Computed values

Mn at the Σ11 (113)[1-10] symmetric tilt grain boundary in bcc Mo, substituting for Mo 1.1 Å from the boundary plane, one solute atom per 0.99 nm²
functional: r²SCAN
remark: this method missed its lab check
dopant or impurity segregation energy, bulk Mo substitutional site as zero (negative if trapped): -0.27 eV

α-cristobalite SiO2(101) with 4.9 single silanols per nm², reaction O-Hf(C5H5)(NMe2)2* + H → O-Hf(C5H5)(NMe2)* + HNMe2 (ligand's removal by a hydrogen atom; following O-H* + HfCp(NMe2)3 → O-Hf(C5H5)(NMe2)2* + HNMe2; the grafted Hf is bonded to one O of the surface), 1.63 nm² cell
functional: transition-state theory on RPBE//r2SCAN+rVV10
remark: not checked against measurements
log10 of the reaction rate per free site in s⁻¹ from the gas at 1 Torr and 100 °C: 5.5
log10 of the reaction rate per free site in s⁻¹ from the gas at 1 Torr and 200 °C: 5.4
log10 of the reaction rate per free site in s⁻¹ from the gas at 1 Torr and 300 °C: 5.3
log10 of the reaction rate per free site in s⁻¹ from the gas at 1 Torr and 400 °C: 5.2

bare, unpassivated amorphous InGaZnO<sub>4</sub>, surface Zn atom (bonded to 3 O, and to N of the adsorbate; 1.2 Å below the adsorbate-free surface's top heavy atom) beside reacted Ti(NMe2)4 (split into C6H18N3Ti (on O and Zn) and C2H6N (on Ga)), coverage 0.86 per nm²
functional: PBEsol ΔSCF on r2SCAN+rVV10 geometries
remark: its lab check passed, but had no case like this; one small patch, and a learned potential made the glass; its calibration, in a metal, may not carry over; other products may be lower
Zn 2p3/2 XPS binding energy referred to the vacuum level of the surface before adsorption and calibrated to a single measured peak: 1027.33 eV

hexagonal GaN (P6<sub>3</sub>mc), Mg on Ga's site at the extrinsic stacking fault on (0001), charge -1
functional: HSE06 on r2SCAN geometries
remark: not checked against measurements
dopant segregation energy at the site closest to the fault plane, taken from the side of the polar fault with the lower dopant energy, negative values meaning segregation is favored: 0.245 eV
minimum segregation energy over sites near the planar fault, for the side of the polar fault on which the defect has the lower energy, negative if bound to the fault: 0.047 eV